## monoclinic Sn4Ge4Se5Te3 (Pm, monoclinic), 2D sheet, 2-layer stack
TPSS results
remark: doubtful
ionization potential: 4.2 eV

## Hg2STe (I-42d), (110) surface, 6.6 Å film
PBEsol results
ionization potential: 5.2 eV

## monoclinic manganese gallium oxide (MnGa2O4) (C2/m, monoclinic), (110) slab, t_film = 11.5 Å
HSE06 results
remark: not the ground state
ionization potential: 5.7 eV

## rhombohedral copper aluminium diselenide (CuAlSe2) (R3m, rhombohedral), (11-20) slab, t_film = 9.9 Å
HSE06 results
ionization potential: 5.6 eV

## monoclinic ordered Hf0.25Zr0.75S2 (P2/m, monoclinic), 2D sheet, 2-layer stack
HSE06+D3(BJ) results
ionization potential: 7.1 eV

## monoclinic zinc tungsten oxide (ZnWO4) (P21/c, monoclinic), (001) slab, t_film = 5.1 Å
r²SCAN results
ionization potential: 7.5 eV

## orthorhombic Pb4CaS5(001) (Immm, orthorhombic), t_film = 10.4 Å
LDA results
ionization potential: 4.7 eV

## monoclinic Al3GaP2Sb2(010) (Cm, monoclinic), t_film = 10.3 Å
AM05 results
ionization potential: 5.0 eV

## tetragonal GaAuSe2(101) (P42/m, tetragonal), t_film = 8.8 Å
EV93 results
ionization potential: 5.6 eV

## tetragonal PtSnO4(110) (I41md, tetragonal), t_film = 11.6 Å
PBEsol results
ionization potential: 6.6 eV

## tetragonal UNa4O5(001) (I4/m, tetragonal), t_film = 9.2 Å
TASK results
ionization potential: 3.8 eV

## KCuO2 (Cmcm), (100) surface, 4.5 Å film
r2SCAN+D3(BJ)-ATM results
ionization potential: 3.4 eV

## tetragonal potassium manganese trichloride (KMnCl3) (P4/mbm, tetragonal), (100) slab, t_film = 3.4 Å
HSE06 results
remark: not the ground state
ionization potential: 6.2 eV

## tetragonal TaHfScO6(100) (P42nm, tetragonal), t_film = 7.2 Å
PBEsol results
ionization potential: 7.6 eV

## InZnPtZr, (110) thin film, ca. 9 Å thick, outermost indium exchanged for aluminum
HSE06 results
ionization potential: 4.4 eV

## monoclinic ordered MoS1.2Se0.8 (Cm, monoclinic), 2D sheet, 2-layer stack
r2SCAN+D3(BJ) results
ionization potential: 5.5 eV

## monoclinic HgAg2SiS3Se(010) (Cm, monoclinic), t_film = 11.8 Å
PBEsol results
ionization potential: 5.9 eV

## InGa3Se4, neutral In vacancy in a sheet, 32-atom cell
r2SCAN+rVV10 results
remark: doubtful
ionization potential: 6.0 eV

## monoclinic ZnMg2N2(100) (C2/m, monoclinic), t_film = 4.6 Å
HSE06 results
ionization potential: 4.3 eV

## 4H-lead diiodide (P63mc, hexagonal), 2D sheet, 2-layer stack
r2SCAN+rVV10 results
ionization potential: 6.6 eV

## monoclinic ZnHg4CdS6(010) (Cm, monoclinic), t_film = 6.1 Å
HSE06 results
ionization potential: 6.3 eV

## orthorhombic BiInTe(010) (Pnma, orthorhombic), t_film = 6.7 Å
HISS results
ionization potential: 4.8 eV

## KMnF3, (100) film, about 9 Å thick, with Cl for the outermost F
HSE12 results
ionization potential: 7.5 eV

## In5N2PAs2 (Imm2), (100) surface, 7.8 Å film
PBEsol results
ionization potential: 5.1 eV

## trigonal dilithium hexafluorozirconate (Li2ZrF6) (P-31m, trigonal), (11-20) slab, t_film = 10.0 Å
r²SCAN results
ionization potential: 8.7 eV

## CaRbSb, (100) thin film, ca. 11 Å thick, outermost calcium exchanged for barium
HSEsol results
ionization potential: 2.7 eV

## CdO (I4/m), (101) surface, 10.4 Å film
vdW-DF3-opt2 results
ionization potential: 5.8 eV

## rhombohedral Ga5PAs3Sb(11-20) (R3m, rhombohedral), t_film = 4.0 Å
PBEsol results
ionization potential: 5.2 eV

## orthorhombic HfCu2BaSe4(100) (I222, orthorhombic), t_film = 12.6 Å
r²SCAN results
ionization potential: 5.4 eV

## tetragonal vanadium(IV) oxide (VO2) (I4/m, tetragonal), (100) slab, t_film = 10.0 Å
HSE06 results
ionization potential: 7.0 eV

## tetragonal GaCd2AgSe4(100) (I-42m, tetragonal), t_film = 6.0 Å
HISS results
ionization potential: 6.7 eV

## MgHgTe2 (Pmn21), (100) surface, 9.2 Å film
SCAN+rVV10 results
ionization potential: 5.5 eV